Calculated properties

NbTiSi2 [No. 166] was studied in r2SCAN meta-GGA (remark: doubtful: it includes the strain energy of another functional's geometry), where its ΔH_f equals -0.36 eV/atom.